DFT results

CN adlayer on Si-terminated CoSi2(111) (periodic surface cell of 1.12 square nanometres) was studied in rev-vdW-DF2 (remark: the surface itself rearranges; at best metastable in rev-vdW-DF2), where its work function of the adsorbate-covered surface at 11.7 per nm² equals 7.95 eV, its average Bader charge per adsorbate at a coverage of 11.7 nm⁻² equals -0.85 e, its work function of the adsorbate-covered surface at 13.5 per nm² equals 8.66 eV and its average Bader charge per adsorbate at a coverage of 13.5 nm⁻² equals -0.85 e.
Within r²SCAN+rVV10, one Ir atom on free-standing pristine monolayer 1T-PtS2 (where it lands, in a periodic sheet of 48 atoms) is found to have a highest occupied level relative to vacuum on the atom side of -5.60 eV and a LUMO level, with the atom-side vacuum level as zero of -5.14 eV.